Calculated properties

At the r²SCAN level, a (0001)-oriented AlGa8Ni6 surface [No. 148] (9.7 Å film) (remark: doubtful) shows a density of electronic states g(E) within roughly 0.2 eV on either side of the Fermi level of 0.351 states/eV per atom. According to PBEsol+DMFT, CrK3H6 [No. 225] has a largest local d moment surviving at long times in the paramagnet of 3.301 μ_B and a largest instantaneous d-shell magnetic moment of 3.477 μ_B. At the LDA level, a (100)-oriented lead metastannate surface [No. 12] (6.3 Å film) shows a conduction band minimum below the vacuum level of 4.44 eV. At the MACE-MPA-0 (machine-learned potential) level, V2Nb5CN6 [No. 156] shows a C44 of 73.66 GPa and a Hill-averaged Poisson ratio of 0.336. At the SG4 level, neutral antisite Pt on the Hf sublattice in Al3PtHf3Ge2 [No. 157] (27-atom cell, from the pure elements) (remark: doubtful: it includes the strain energy of another functional's geometry) shows a defect formation energy of 0.96 eV. At the HSE06 level, NiCuLaGe2 [No. 129] (remark: doubtful: it includes the strain energy of another functional's geometry) shows an enthalpy of formation of -0.70 eV atom⁻¹. At the GGA-PBEsol level, a Sn-for-In substitution (next to 4 Ag and 6 Au) in In3Ag2Au3 [No. 12] (1 in 9) shows a density of electronic states g(E) within roughly 0.4 eV on either side of the Fermi level of 0.292 states/eV per atom. According to SevenNet-0 (machine-learned potential), Mg3Pd4Al2 [P-3m1] has an enthalpy of formation of -0.75 eV atom⁻¹.